Computed values

amorphous In-Ga-Zn-O (In:Ga:Zn = 3:2:1), O atom (bonded to 1 In, 1 Ga and 2 Zn at 1.82 to 2.36 Å), defect-free, quenched sample 8 by LAK on r2SCAN geometries (remark: such values missed their lab check; a learned potential made the glass) → ¹⁷O C_Q -2.74 MHz
amorphous In-Zn oxide (In:Zn = 5:1), O atom (bonded to 3 In and 1 Zn; 3.80 Å from the defect) at an O vacancy (charge +2; the missing O was bonded to 1 In and 2 Zn; nearest metals Zn at 2.0 Å, Zn at 2.1 Å, In at 2.3 Å, Zn at 3.2 Å and In at 3.6 Å) by DFT (r2SCAN) (remark: such values missed their lab check; a learned potential made the glass) → ¹⁷O C_Q -1.65 MHz, η$_{Q}$ 0.62
amorphous Ga-Zn-O with Ga:Zn = 2:1, O atom (bonded to 1 Ga and 2 Zn; to 2 Ga and 2 Zn without the defect; 2.16 Å from the defect) at interstitial H (charge +1; as a hydroxyl; nearest metals Ga at 2.5 Å, Zn at 2.6 Å, Ga at 3.2 Å, Zn at 3.3 Å and Ga at 3.3 Å) by LAK on r2SCAN geometries (remark: such values missed their lab check; a learned potential made the glass; includes a lasting rearrangement of the glass; the sign means little, as η is near 1) → ¹⁷O C_Q -2.98 MHz
low-density amorphous InGaZnO$_{4}$ (5.53 g/cm³), O atom (bonded to 1 Ga and 2 Zn; to 1 Ga and 3 Zn without the defect; 3.27 Å from the defect) at interstitial H (charge +1; as a hydroxyl; nearest metals Zn at 2.4 Å, Ga at 2.7 Å, Zn at 2.8 Å, Ga at 2.8 Å and Zn at 2.9 Å) by DFT (r2SCAN) (remark: such values missed their lab check; a learned potential made the glass) → ¹⁷O C_Q 3.85 MHz, η$_{Q}$ 0.38
glassy In$_{2}$O$_{3}$, O atom (bonded to 3 In; to 4 In without the defect; 2.71 Å from the defect) at interstitial H (charge -1; as a hydroxyl; nearest metals In at 2.6 Å, In at 2.7 Å, In at 2.7 Å, In at 2.8 Å and In at 2.9 Å) by HSE06 on r2SCAN geometries (remark: such values missed their lab check; a learned potential made the glass; it may ionize in a larger cell; metals trap two of the electrons, and in HSE06 such forms are almost never as stable as charge +1; includes a lasting rearrangement of the glass) → ¹⁷O C_Q 4.89 MHz
amorphous In-Ga-Zn-O (In:Ga:Zn = 1:3:6), O atom (bonded to 1 Ga and 2 Zn; to 1 Ga and 3 Zn without the defect; 2.72 Å from the defect) at an O vacancy holding one H (charge -1; as H on metal; the missing O was bonded to 1 Ga and 3 Zn; nearest metals Zn at 1.7 Å, Ga at 1.8 Å, Zn at 2.1 Å, Zn at 2.1 Å and Ga at 3.4 Å) by LAK on r2SCAN geometries (remark: such values missed their lab check; a learned potential made the glass; it may ionize in a larger cell; metals trap two of the electrons, and in HSE06 such forms are almost never as stable as charge +1; the sign means little, as η is near 1) → ¹⁷O C_Q -2.42 MHz
amorphous In-Zn-O with In:Zn = 1:3, O atom (bonded to 3 Zn at 1.90 to 1.94 Å), defect-free, quenched sample 5 by r2SCAN with semicore states (remark: such values missed their lab check; a learned potential made the glass) → ¹⁷O C_Q 3.49 MHz
amorphous In-Ga-Zn-O (In:Ga:Zn = 2:1:3), O atom (bonded to 1 In and 2 Zn at 1.90 to 2.12 Å), defect-free, quenched sample 6 by r2SCAN with semicore states (remark: such values missed their lab check; a learned potential made the glass) → ¹⁷O C_Q 3.79 MHz
amorphous In-Ga-Zn-O (In:Ga:Zn = 1:4:1), O atom (bonded to 2 Ga and 1 Zn; 2.59 Å from the defect) at an O vacancy (charge 0; the missing O was bonded to 3 Ga and 1 Zn; nearest metals Ga at 1.4 Å, Ga at 1.8 Å, Ga at 2.4 Å, Zn at 2.5 Å and Ga at 3.7 Å) by LAK on r2SCAN geometries (remark: such values missed their lab check; a learned potential made the glass) → ¹⁷O C_Q 5.64 MHz
amorphous In-Ga-Zn-O (In:Ga:Zn = 2:3:1), O atom (bonded to 1 In, 1 Ga and 1 Zn at 1.84 to 2.12 Å), defect-free, quenched sample 8 by r2SCAN with semicore states (remark: such values missed their lab check; a learned potential made the glass) → ¹⁷O C_Q 4.36 MHz
amorphous Ga2O3, O atom (bonded to 2 Ga; to 3 Ga without the defect; 1.86 Å from the defect) at interstitial H (charge -1; as a hydroxyl; nearest metals Ga at 2.5 Å, Ga at 2.5 Å, Ga at 2.8 Å, Ga at 2.9 Å and Ga at 3.1 Å) by LAK on r2SCAN geometries (remark: such values missed their lab check; a learned potential made the glass; metals trap two of the electrons; the sign means little, as η is near 1) → ¹⁷O C_Q 4.32 MHz
amorphous Ga-Zn-O with Ga:Zn = 5:1, O atom (bonded to 2 Ga and 1 Zn; 3.43 Å from the defect) at interstitial H (charge +1; as a hydroxyl; nearest metals Ga at 2.3 Å, Ga at 2.8 Å, Ga at 2.9 Å, Zn at 2.9 Å and Ga at 3.1 Å) by HSE06 on r2SCAN geometries (remark: such values missed their lab check; a learned potential made the glass) → ¹⁷O C_Q 5.04 MHz
amorphous In-Ga-Zn-O (In:Ga:Zn = 2:1:2), O atom (bonded to 1 In and 2 Ga; 3.85 Å from the defect) at interstitial H (charge +1; as a hydroxyl; nearest metals Zn at 2.4 Å, In at 2.7 Å, In at 2.7 Å, In at 2.8 Å and Zn at 2.9 Å) by HSE06 on r2SCAN geometries (remark: such values missed their lab check; a learned potential made the glass; the sign means little, as η is near 1) → ¹⁷O C_Q 4.44 MHz
amorphous In-Ga-Zn-O (In:Ga:Zn = 1:1:2), O atom (bonded to 2 In and 2 Zn; 2.58 Å from the defect) at an O vacancy with one H 2.1 Å away (charge -1; as H on metal; the missing O was bonded to 2 Ga and 1 Zn; the metals nearest to the vacant site are Ga at 1.4 Å, Ga at 1.4 Å, Zn at 2.1 Å, In at 3.1 Å and Zn at 3.1 Å) by DFT (r2SCAN) (remark: such values missed their lab check; a learned potential made the glass; metals trap two of the electrons, and in HSE06 such forms are almost never as stable as charge +1) → ¹⁷O C_Q 1.67 MHz, η$_{Q}$ 0.35
amorphous In-Ga-Zn-O (In:Ga:Zn = 4:1:1), O atom (neighbours Ga at 1.91 Å (which has 3 O), In at 2.20 Å (6 O), In at 2.22 Å (5 O), In at 2.31 Å (6 O); 2.61 Å from the defect) at an O vacancy with one H 3.5 Å away (charge -1; as H on metal; the missing O was bonded to 2 In and 1 Ga; the metals nearest to the vacant site are In at 1.7 Å, In at 1.8 Å, In at 2.1 Å, In at 3.0 Å and In at 3.6 Å) by LAK on r2SCAN geometries (remark: such values missed their lab check; a learned potential made the glass; it may ionize in a larger cell; metals trap two of the electrons, and in HSE06 such forms are almost never as stable as charge +1) → ¹⁷O C_Q -0.90 MHz, η$_{Q}$ 0.63
amorphous In-Zn-O with In:Zn = 2:1, O atom (bonded to 4 In; 2.93 Å from the defect) at an O vacancy holding two H (charge +2; as one H on metal and a hydroxyl; the missing O was bonded to 4 In; nearest metals In at 1.9 Å, In at 2.4 Å, In at 2.5 Å, In at 2.9 Å and Zn at 3.5 Å) by LAK on r2SCAN geometries (remark: such values missed their lab check; a learned potential made the glass) → ¹⁷O C_Q 2.47 MHz